Computed values

Formula & Symmetry & Case & Functional & Remark & Total energy with respect to the ferromagnetically initialised solution [meV per Fe atom] \\
\hline
Fe2InGa3Se8 & C2 & no spin & rev-vdW-DF2 & doubtful: it includes the strain energy of another functional's geometry & 937.4 \\
FeHgO & C2/m, #12 & magnetic moments reversed on every other (010) plane & vdW-DF-C09 & doubtful: it includes the strain energy of another functional's geometry & 11.53 \\
Fe6CdSi & R-3m, #166 & spin polarization neglected & rVV10 & doubtful: it includes the strain energy of another functional's geometry & 277.7 \\
FeCSi & C2/m, #12 & spin polarization neglected & optB86b-vdW & doubtful: it includes the strain energy of another functional's geometry & 20.96 \\
Sc3FeO6 & Cmc21, #36 & spin polarization neglected & r2SCAN & - & 2358 \\
CdFeC2O6 & R-3, #148 & magnetic moments reversed on every other (0001) plane & r2SCAN & doubtful: the cells may be in different spin or electronic states, so their differences needn't come from the stated change & 0.96 \\
Fe2InSi & P4/mmm, #123 & spin polarization neglected & LDA & doubtful: it includes the strain energy of another functional's geometry & 3.61 \\
Fe3Si4 & C2/m, #12 & spin polarization neglected & SCAN & doubtful: it includes the strain energy of another functional's geometry & 240.1 \\
Fe3Zn & R-3m, #166 & spin polarization neglected & optB86b-vdW & doubtful: it includes the strain energy of another functional's geometry & -6.72 \\
Fe2Ga2O5 & P-3m1, #164 & spin polarization neglected & r2SCAN & doubtful: it includes the strain energy of another functional's geometry & 1342 \\
Fe2Pd6Au & Fmmm, #69 & magnetic moments reversed on every other (100) plane & r2SCAN-L & doubtful: it includes the strain energy of another functional's geometry & 108.2 \\
Fe2ZnAl & I4/mmm & spins alternating (110) planes & HSE06 & doubtful: it includes the strain energy of another functional's geometry & 222.5 \\
Cs2RbFeF6 & I4/m, #87 & magnetic moments reversed on every other (110) plane & r2SCAN & doubtful: it includes the strain energy of another functional's geometry & 0.86 \\
diiron silicide (Fe2Si) & P-3m1, #164 & spin polarization neglected & RPA@PBEsol & doubtful: it includes the strain energy of another functional's geometry & 209.3 \\
MgFeCl6 & R-3 & spins alternating (10-11) planes & SOGGA & doubtful: it includes the strain energy of another functional's geometry & 15.78 \\
Fe2Pd7 & Fmmm & spins alternating (100) planes & r2SCAN & doubtful: it includes the strain energy of another functional's geometry & 99.05 \\
Fe3Pd5 & Cmmm & spins alternating (100) planes & vdW-DF-cx & doubtful: it includes the strain energy of another functional's geometry & 24.41 \\
BaLa2FeS5 & I4/mcm & no spin & PBEsol & - & 755.1 \\
Fe6AlGe & P-6m2, #187 & spin polarization neglected & WC & doubtful: it includes the strain energy of another functional's geometry & 239.5 \\
La3FeO6 & Cmc21, #36 & spin polarization neglected & WC & doubtful: it includes the strain energy of another functional's geometry & 1860 \\
Cd3Y4Fe2 & P2/m, #10 & spin polarization neglected & vdW-DF-cx & doubtful: it includes the strain energy of another functional's geometry & 74.73 \\